Simulation summary

The (0 1 0) facet of monoclinic magnesium hafnium zirconium nitride Mg2HfZr3N6 (No. 12) (thickness t = 14.3 Å) was studied in r²SCAN, where its calculated band gap equals 0.00 eV.
Zr_Cu in tetragonal barium copper oxide BaCu2O2 (No. 141) (1-in-12 replacement) was studied in GGA-PBEsol, where its substitution energy E_sub equals 0.08 eV.
Within r²SCAN, rhombohedral gadolinium aluminum hydride GdAlH6 (No. 166) is found to have a highest spin magnetic moment among all atomic sites of 6.756 Bohr magnetons.
Within HISS, the (0 0 1) facet of orthorhombic cobalt monogermanide (CoGe) (No. 62) (thickness t = 9.1 Å) is found to have a work function of 4.63 eV.
A (100) film of YNi2Sb2 (about 9 Å thick (on the ordered crystal's own axes), with Pd for the outermost Ni) was studied in HSEsol, where its D(E) averaged from about 0.2 eV below to about 0.2 eV above EF equals 0.421 states/eV per atom.
Within GGA-PBEsol, orthorhombic TaNb5Se24I2 (No. 66) is found to have a B0 of 22 GPa.
Within GGA-PBEsol, Pt substituting for Ni (5-fold site) in Sr2CuNi3Sb4 (C222) (1 in 9) is found to have a length of lattice vector a of 6.343 Å, a length of lattice vector b of 6.355 Å, a unit-cell edge length c of 10.26 Å, a mean distance between the dopant and its 5 nearest neighbours of 2.681 Å and a relative change in mean atomic volume of 1.357 %.
trigonal BaTiAsPO8 (No. 143) was studied in r²SCAN (remark: doubtful: two programs disagree under PBEsol), where its mean nearest-neighbour (NN) distance of arsenic for a coordination number of 4 equals 1.690 Å.
Within MS0, the (0 1 0) facet of monoclinic cesium magnesium indium arsenide CsMgInAs2 (No. 12) (thickness t = 8.8 Å) is found to have a calculated direct band gap of 0.895 eV.
Within LDA, Se_O in alpha-silver aluminate (1-in-26 replacement) (remark: doubtful: it includes the strain energy of another functional's geometry) is found to have a substitution energy E_sub of 5.80 eV.
Within HSE06, the (1 1 0) facet of cubic AuCu intermetallic (No. 221) (thickness t = 6.5 Å) is found to have a calculated band gap of 0.00 eV.
Within HSE06, the (1 0 1) facet of tetragonal calcium indium antimonide Ca4InSb (No. 123) (thickness t = 17.2 Å) (remark: doubtful: this k-mesh is coarse for a metal) is found to have an IP of 2.53 eV.
Within WC, neutral Va_La (8-fold site) in triclinic La3In3Ga intermetallic (No. 2) (calculated in a cell of 28 atoms) is found to have a D(E) averaged from about 0.4 eV below to about 0.4 eV above EF of 0.905 states/eV per atom.
Within HSE06+D3, a sheet of Hf3Zr2S9Te (Cm) (1 layer) is found to have a calculated direct band gap of 0.834 eV.
Within HSE12s, a (110)-cut slab of NiFe intermetallic (approximately 10 Å thick, {110} in cubic notation) is found to have a calculated band gap of 0.00 eV.
A sheet of HfZrNbS6 (P312) (2 layers) was studied in vdW-DF-cx, where its work function equals 5.53 eV.
Within LDA, the (001) surface of CsAlSe2 (C2/c) (11.1 Å film) is found to have an IP of 5.30 eV.
Within r²SCAN, the (1 1 0) facet of tetragonal Nb8Ir intermetallic (No. 139) (thickness t = 20.5 Å) is found to have a work function of 4.56 eV.
V substituting for Co in CsCl-type CoSi (Pm-3m) (1 in 16) was studied in r2SCAN+rVV10, where its substitution energy E_sub equals -0.01 eV.
Within BEEF-vdW, monoclinic TaNb3Se3S3 (No. 6) is found to have a formation enthalpy of -0.94 eV atom⁻¹.
Hg_Ga in tetragonal TaPd9Ga2 intermetallic (No. 123) (1-in-8 replacement) was studied in SevenNet-l3i5 (machine-learned potential), where its substitution energy E_sub equals 1.31 eV.
Within LDA, the (10-11) facet of rhombohedral titanium indium nitride Ti2In2N (No. 166) (thickness t = 8.1 Å) is found to have a work function of 3.26 eV.
Ba_Sr in monoclinic strontium scandium tantalum oxide Sr2ScTaO6 (No. 12) (1-in-6 replacement) was studied in HSE06, where its calculated largest eigenvalue gap in the neighborhood of the Fermi level equals 4.989 eV and its calculated gap between the highest occupied and lowest unoccupied levels equals 4.989 eV.
Within HSE06+D3(BJ), Bi_Mo (next to 6 S) in trigonal TiMoS3Te (No. 156) (1-in-6 replacement) (remark: doubtful: it includes the strain energy of another functional's geometry) is found to have a substitution energy E_sub of 4.18 eV.